DFT results

CuTi (P-6m2), at 5 GPa by PBEsol => electronic density of states near the Fermi level (within about 0.2 eV) 1.001 states/eV per atom, average vF 3.080 10⁵ m/s
GeSiTi2 (C2/m), -3.6% biaxial strain in the (010) plane, other dimensions held by WC => electronic density of states near the Fermi level (within about 0.2 eV) 0.467 states/eV per atom
O4TiW (Cmmm), +2% biaxial strain in the (010) plane by r2SCAN => electronic density of states near the Fermi level (within about 0.2 eV) 0.651 states/eV per atom, direction-averaged in-plane stress σip (positive for tension) 11.57 GPa
CuTi2W3 (C2), at 12 GPa by r2SCAN => electronic density of states near the Fermi level (within about 0.2 eV) 0.928 states/eV per atom
InO4SrV (I4mm), at 5 GPa by SCAN (remark: doubtful: a missing or small moment may come from starting with too little spin, or none) => electronic density of states near the Fermi level (within about 0.2 eV) 0.321 states/eV per atom
Se2Te2Ti5 (C2/m), -2.4% biaxial strain in the (100) plane by PBEsol => electronic density of states near the Fermi level (within about 0.2 eV) 0.698 states/eV per atom, elastic strain energy 9.646 meV/atom, direction-averaged in-plane stress σip (positive for tension) -3.632 GPa
Ru3Sb (Pmmn) by SCAN => electronic density of states near the Fermi level (within about 0.2 eV) 0.889 states/eV per atom
SiSn (Pmm2) by r2SCAN (remark: doubtful) => electronic density of states near the Fermi level (within about 0.2 eV) 0.041 states/eV per atom